Computed values

Within r2SCAN, with independent particles, Ho2Re2C3 [C2/m] is found to have a k (film, λ = 193 nm) of 2.07, a film RI at 193 nm of 1.97 and a layer thickness d (OD = 3, λ = 193 nm) of 51 nm.
LiLaNdSbO6 [P-1] was studied in r2SCAN with the gap of HSE06, with independent particles, where its k (film, λ = 193 nm) equals 0.15 and its film RI at 193 nm equals 2.66.
Within r2SCAN+rVV10, with independent particles, Cu5Ge3 [P63/mcm] is found to have a k (film, λ = 193 nm) of 2.14, a film RI at 193 nm of 1.15 and a layer thickness d (OD = 3, λ = 193 nm) of 52 nm.
Ba3IrO5 [Immm] was studied in r2SCAN, with independent particles, where its k (film, λ = 193 nm) equals 1.16 and its film RI at 193 nm equals 2.70.
Within r2SCAN with the gap of HSE06, with independent particles, NaCu3Te2 [R-3m] is found to have a k (film, λ = 193 nm) of 2.25 and a film RI at 193 nm of 1.93.
Sb3TeS2 [P-3m1] was studied in r2SCAN+D4, with independent particles, where its k (film, λ = 193 nm) equals 1.63 and its film RI at 193 nm equals 0.92.
MgAuGa [P-62m] was studied in r2SCAN, with independent particles, where its k (film, λ = 193 nm) equals 1.73 and its film RI at 193 nm equals 0.87.
Within r2SCAN with the gap of HSE06, with independent particles, Lu2Ru2O7 [Fd-3m] is found to have a k (film, λ = 193 nm) of 0.86, a film RI at 193 nm of 2.32 and a layer thickness d (OD = 3, λ = 193 nm) of 121 nm.
Within r2SCAN, with independent particles, PrCu2Sn2 [P4/nmm] is found to have a k (film, λ = 193 nm) of 2.31 and a film RI at 193 nm of 1.13.
Within r2SCAN, with independent particles, La9In3C2 [P-3m1] is found to have a k (film, λ = 193 nm) of 1.90, a film RI at 193 nm of 1.00 and a layer thickness d (OD = 3, λ = 193 nm) of 59 nm.
Within r2SCAN+rVV10, with independent particles, Pd4BiAs3 [Imm2] is found to have a k (film, λ = 193 nm) of 1.94, a film RI at 193 nm of 1.27 and a layer thickness d (OD = 3, λ = 193 nm) of 57 nm.
MnRh4In3 [Im-3m] was studied in r2SCAN, with independent particles, where its k (film, λ = 193 nm) equals 1.65, its film RI at 193 nm equals 1.92 and its layer thickness d (OD = 3, λ = 193 nm) equals 64 nm.
Ca2Ru3CuGe4 [P-4m2] was studied in r2SCAN, with independent particles, where its k (film, λ = 193 nm) equals 1.78 and its film RI at 193 nm equals 1.78.
Within r2SCAN, with independent particles, La2CuAu2 [Immm] is found to have a k (film, λ = 193 nm) of 1.99 and a film RI at 193 nm of 1.49.
Li2Er2B2SeO10 [P21/c] was studied in r2SCAN with the gap of HSE06, with independent particles, where its k (film, λ = 193 nm) equals 0.20 and its film RI at 193 nm equals 1.93.
GdMgIn [P-62m] was studied in r2SCAN, with independent particles, where its k (film, λ = 193 nm) equals 1.99 and its film RI at 193 nm equals 0.89.
Cs3Bi7Se12 [Cm] was studied in r2SCAN+rVV10 with the gap of HSE06, with independent particles, where its k (film, λ = 193 nm) equals 1.17 and its film RI at 193 nm equals 0.94.
Within r2SCAN with the gap of HSE06, with independent particles, K2AlHF4 [P4/mmm] is found to have a k (film, λ = 193 nm) of 0.00 and a film RI at 193 nm of 1.49.
Within r2SCAN, with independent particles, SrMg4Ni [Pmma] is found to have a k (film, λ = 193 nm) of 1.27 and a film RI at 193 nm of 0.54.
Co2FeGa [Fm-3m] was studied in r2SCAN, with independent particles, where its k (film, λ = 193 nm) equals 1.54, its film RI at 193 nm equals 1.71 and its layer thickness d (OD = 3, λ = 193 nm) equals 70 nm.
CsAu3Ga2 [Pnma] was studied in r2SCAN, with independent particles, where its k (film, λ = 193 nm) equals 1.42 and its film RI at 193 nm equals 1.24.
Ca3IrO6 [P21/c] was studied in r2SCAN with the gap of HSE06, with independent particles, where its k (film, λ = 193 nm) equals 0.13 and its film RI at 193 nm equals 2.15.
Within r2SCAN, with independent particles, DyHg6 [P4/mmm] is found to have a k (film, λ = 193 nm) of 1.37 and a film RI at 193 nm of 0.75.
Within r2SCAN, with independent particles, diiron silicide [P-3m1] is found to have a k (film, λ = 193 nm) of 1.78, a film RI at 193 nm of 2.27 and a layer thickness d (OD = 3, λ = 193 nm) of 58 nm.
Within r2SCAN, with independent particles, Ag3TiSe4 [P-43m] is found to have a k (film, λ = 193 nm) of 0.98 and a film RI at 193 nm of 1.87.
NaRu2O4 [Pnma] was studied in r2SCAN, with independent particles, where its k (film, λ = 193 nm) equals 1.35, its film RI at 193 nm equals 2.60 and its layer thickness d (OD = 3, λ = 193 nm) equals 76 nm.
antifluorite lithium selenide [Fm-3m] was studied in r2SCAN with the gap of HSE06, with independent particles, where its k (film, λ = 193 nm) equals 1.31 and its film RI at 193 nm equals 2.99.
Within r2SCAN with the gap of HSE06, with independent particles, SrV2O5 [Pmmn] is found to have a k (film, λ = 193 nm) of 0.14 and a film RI at 193 nm of 2.54.
Within r2SCAN with the gap of HSE06, with independent particles, InAl2N3 [P63mc] is found to have a k (film, λ = 193 nm) of 0.71 and a film RI at 193 nm of 2.56.
Within r2SCAN+rVV10, with independent particles, TaNb4C4 [C2/m] is found to have a k (film, λ = 193 nm) of 2.16 and a film RI at 193 nm of 2.19.
Within r2SCAN, with independent particles, HfTaC2 [R-3m] is found to have a k (film, λ = 193 nm) of 2.05 and a film RI at 193 nm of 2.24.
Sc2FeCo5B2 [P4/mbm] was studied in r2SCAN, with independent particles, where its k (film, λ = 193 nm) equals 2.08 and its film RI at 193 nm equals 1.43.